Calculated properties

compound	symmetry	case	method	result
Mo₁₅Sn₂Se₁₉	R-3c, #167	-2% biaxial strain in the (0001) plane	GFN1-xTB (tight binding)	strain energy 4.004 meV atom⁻¹; average of the two in-plane principal stresses (tension taken as positive) -1.494 GPa
PbTiO3	Amm2	-	PBEsol+U	hole effective mass mh* harmonically averaged over directions 0.476 mₑ
Hf₅Sb	Cmmm, #65	at 0.5 GPa	GGA-PBEsol	V/N 21 Å3/atom
Sn₃SeTe₂	I4/mmm, #139	at 2 GPa	mBEEF	V/N 29 Å3/atom